Crystal; Case; Method; Remark; Result
InGaZnO4 (amorphous, low density, 4.75 g/cm³); "O atom (of a hydroxyl; neighbours In at 2.22 Å (which has 5 O), In at 2.27 Å (5 O), In at 2.33 Å (5 O); H at 0.980 Å; 0.98 Å from the defect) at an O vacancy holding two H (charge +2; as one H on metal and a hydroxyl; the missing O was bonded to 2 In, 1 Ga and 1 Zn; nearest metals Ga at 1.9 Å, In at 2.2 Å, In at 2.6 Å, Zn at 2.6 Å and Zn at 3.5 Å)"; HSE06 on r2SCAN geometries; "such values missed their lab check; a learned potential made the glass"; "¹⁷O C_Q -5.24 MHz; asymmetry η_Q of the quadrupole coupling tensor 0.77"
amorphous In-Ga-Zn oxide (In:Ga:Zn = 1:1:2); "O atom (bonded to 1 Ga and 2 Zn; 3.11 Å from the defect) at an O vacancy (charge 0; the missing O was bonded to 1 In, 1 Ga and 2 Zn; nearest metals Zn at 1.8 Å, Ga at 2.1 Å, In at 2.5 Å, Zn at 2.6 Å and Zn at 2.9 Å)"; LAK on r2SCAN geometries; "such values missed their lab check; a learned potential made the glass"; ¹⁷O C_Q 3.95 MHz